Computed values

At the revPBE+D3(BJ) level, monoclinic MgZnCd4O6 [No. 5] shows a conduction-band effective mass of 0.09 m0.
At the optB88-vdW level, trigonal ZnSiN2 [No. 156] shows a conduction-band effective mass of 0.25 m0.
At the PBE+D3 level, orthorhombic SiCO4 [No. 20] shows a conduction-band effective mass of 0.56 m0.
According to r²SCAN+D3(BJ), a sheet of monoclinic BiSb3Se2Te4 [No. 8] (1 layer) has a conduction-band effective mass of 0.11 m0.
According to PBEsol+D3, Na2ZnGeO4 [C2221] has a conduction-band effective mass of 0.36 m0.
At the r²SCAN+D3(BJ) level, rhombohedral Sc4SbAs3Se8Te4 [No. 160] shows a conduction-band effective mass of 0.26 m0.
According to DFT (r2SCAN), Al3In2GaN6 [P1] has a conduction-band effective mass of 0.23 m0.
At the DFT (r2SCAN) level, orthorhombic AlNbO4 [No. 60] (remark: doubtful) shows a conduction-band effective mass of 1.05 m0.
According to rev-vdW-DF2, a sheet of WMoSe4 [Pmma] (1 layer) (remark: doubtful) has a conduction-band effective mass of 0.50 m0.
According to GLLB-SC, trigonal MgCd2SeTe2 [No. 156] has a conduction-band effective mass of 0.13 m0.
At the r²SCAN+D3(BJ) level, monoclinic Sn2Pt2S7Se [No. 8] shows a conduction-band effective mass of 0.52 m0.
According to DFT (r2SCAN), a sheet of CdI2-type NiO2 (4 layers) has a conduction-band effective mass of 0.80 m0.
At the DFT-PBE level, triclinic ScInSiGeO7 [No. 1] shows a conduction-band effective mass of 0.43 m0.
According to DFT-PBEsol, monoclinic Cd2HgZn2Se5 [No. 8] has a conduction-band effective mass of 0.05 m0.
At the DFT-PBEsol level, triclinic Li4SeSO8 [No. 2] shows a conduction-band effective mass of 1.11 m0.
At the r²SCAN+D3(BJ) level, monoclinic ordered In0.75Ga0.25Se [No. 6] shows a conduction-band effective mass of 0.11 m0.